Calculated properties

With r2SCAN, we obtain for CaNi2CuGa4 (space group R-3m) a states at the Fermi level per eV per atom of its element (Ca 3d) of 0.32, a states at the Fermi level per eV per atom of its element (Ni 3d) of 0.48, a states at the Fermi level per eV per atom of its element (Cu 3d) of 0.12, a states at the Fermi level per eV per atom of its element (Ga 4s) of 0.042 and a states at the Fermi level per eV per atom of its element (Ga 4p) of 0.34. Calculations on KHAs<sub>2</sub>O<sub>6</sub> (space group P2<sub>1</sub>/c) with r2SCAN yield an elastic constant (C46) of -4.2 GPa. With r2SCAN, we obtain for Ca<sub>2</sub>Ag<sub>5</sub>Zn<sub>5</sub> (space group Pmmm) an interband ε2 (0.5 eV) of 71, an interband ε2 (0.75 eV) of 42, an interband ε2 (1 eV) of 23, an interband ε2 (1.25 eV) of 14, an interband ε2 (1.5 eV) of 12 and an interband ε2 (2 eV) of 7.8. Calculations on Ca<sub>3</sub>Zn<sub>9</sub>Ga<sub>2</sub> (space group Immm) with r2SCAN yield an interband ε2 (0.5 eV) of 78, an interband ε2 (0.75 eV) of 81, an interband ε2 (1 eV) of 52, an interband ε2 (1.25 eV) of 32, an interband ε2 (1.5 eV) of 32 and an interband ε2 (2 eV) of 22.